Computed values

r2SCAN with half a core hole run on amorphous InGaZnO4 with a low mass density of 5.24 g cm⁻³, O atom (neighbours Ga at 1.89 Å (which has 4 O), Ga at 1.96 Å (4 O), Ga at 2.01 Å (4 O); 1.77 Å from the defect) at an O vacancy (charge +2; the missing O was bonded to 2 Ga and 1 Zn; nearest metals Ga at 1.8 Å, Ga at 2.0 Å, Zn at 2.3 Å, Zn at 3.0 Å and Zn at 3.7 Å), 1 eV broadening, energies calibrated against the measured ZnO peak (remark: not checked against measurements; a learned potential made the glass; includes a lasting rearrangement of the glass) finished: height of the only peak in the O K-edge absorption cross-section = 1.59 Mb